Calculated properties

Formula, Space group, System, Functional, Remark, Result
ZrTi2Sn2S10, -, nanosheet, r2SCAN+rVV10, -, ionization energy 6.75 eV
tetragonal Sc2InN3, #129, "substitutional silicon on the nitrogen site (next to 1 In and 5 Sc), 8.33% Si substitution", PBEsol, -, length of lattice vector a 3.238 Å; cell parameter along the c axis 14.39 Å; average distance from the impurity site to the 6 nearest atoms 2.529 Å; relative change in volume per atom 7.707 %
orthorhombic ScBiO3, #62, -, mBEEF, -, calculated VBM–CBM gap 3.34 eV
Co3PtNi2, -, "(001) slab, approx. thickness 10 Å, Cu instead of the outermost Co", HISS, "doubtful: the run may have ended in a false, metastable or unconverged electronic or spin state", density of states within about 0.2 eV of the Fermi energy 0.251 states/eV per atom; near-EF spin polarization -3.01 %; largest local spin magnetic moment μ_spin 2.155 Bohr magnetons
anti-CdI2-type Ta2C, -, "substitutional iridium on the tantalum site, 5.56% Ir substitution", PBEsol, -, density of states within about 0.4 eV of the Fermi energy 0.335 states/eV per atom
trigonal CoNiCu2, #156, "neutral copper vacancy (next to 3 Co and 9 Cu), 36-atom cell, chemical potentials of the pure elements", PET-OMat-S (machine-learned potential), -, formation energy E_f 1.11 eV
tetragonal MnGe2, #140, "substitutional zinc on the manganese site, 1-in-8 replacement", r²SCAN, doubtful: two programs disagree under PBEsol, total spin magnetic moment of the cell 13.62 Bohr magnetons
CaNi2O5, Pmmn, "(100) surface, 8.9 Å film", r²SCAN, -, conduction band minimum below the vacuum level 4.26 eV